Calculated properties

DD-RSH-CAM with spin-orbit coupling gives Bi2KO4Rb [C2, No. 5] a calculated excess of the least direct gap over the band gap by DD-RSH-CAM of 0.00 eV.
DD-RSH-CAM with spin-orbit coupling gives KNa2P2Rb3 [P-4m2, No. 115] a calculated excess of the least direct gap over the band gap by DD-RSH-CAM of 0.15 eV.
DD-RSH-CAM predicts that BNaO8S2 [I-4, No. 82] has a calculated excess of the least direct gap over the band gap by DD-RSH-CAM of 0.16 eV.
DD-RSH-CAM with spin-orbit coupling gives Al7MgP7Te [Pmc21, No. 26] a calculated excess of the least direct gap over the band gap by DD-RSH-CAM of 0.00 eV.
DD-RSH-CAM with spin-orbit coupling predicts that CaAl2Si2-type As2BaCd2 [P-3m1, No. 164] has a calculated excess of the least direct gap over the band gap by DD-RSH-CAM of 0.00 eV.
DD-RSH-CAM with spin-orbit coupling gives Al2Cs3F9 [R3m, No. 160] a calculated excess of the least direct gap over the band gap by DD-RSH-CAM of 0.18 eV.
DD-RSH-CAM with spin-orbit coupling predicts that IIn [Cmcm, No. 63] has a calculated excess of the least direct gap over the band gap by DD-RSH-CAM of 0.19 eV.
DD-RSH-CAM with spin-orbit coupling gives ZnAlPSe [Pbam] a calculated excess of the least direct gap over the band gap by DD-RSH-CAM of 0.03 eV.
DD-RSH-CAM with spin-orbit coupling predicts that BiCdS2Cl [Pnma] has a calculated excess of the least direct gap over the band gap by DD-RSH-CAM of 0.00 eV.
DD-RSH-CAM with spin-orbit coupling predicts that InGa3N4 [Pmn21] has a calculated excess of the least direct gap over the band gap by DD-RSH-CAM of 0.00 eV.
DD-RSH-CAM with spin-orbit coupling gives rock-salt SrTe [Fm-3m] a calculated excess of the least direct gap over the band gap by DD-RSH-CAM of 0.87 eV.
DD-RSH-CAM with spin-orbit coupling gives Al2BaSe4 [P4/nbm, No. 125] a calculated excess of the least direct gap over the band gap by DD-RSH-CAM of 0.18 eV.
DD-RSH-CAM predicts that alpha-quartz O2Si has a calculated excess of the least direct gap over the band gap by DD-RSH-CAM of 0.30 eV.
DD-RSH-CAM with spin-orbit coupling gives NaSe4Tl3 [I422, No. 97] a calculated excess of the least direct gap over the band gap by DD-RSH-CAM of 0.04 eV.
DD-RSH-CAM with spin-orbit coupling predicts that BaLiSb [P63/mmc, No. 194] has a calculated excess of the least direct gap over the band gap by DD-RSH-CAM of 0.19 eV.
DD-RSH-CAM with spin-orbit coupling gives InRbSe2 [I4/mcm, No. 140] a calculated excess of the least direct gap over the band gap by DD-RSH-CAM of 0.00 eV.